Simulation summary

Li3BP2O8 (space group P-1) by r²SCAN => dE_g/dP 83.6 meV/GPa, computed hydrostatic deformation potential of the gap (dE_g/dlnV) -5.46 eV, computed logarithmic volume derivative of the minimum direct bandgap -5.46 eV, bulk modulus (K) 65.3 GPa
Ti3Pd2Al2 (space group R-3m) by r²SCAN => net magnetization 0.42 T, spin polarization P at the Fermi energy 17 %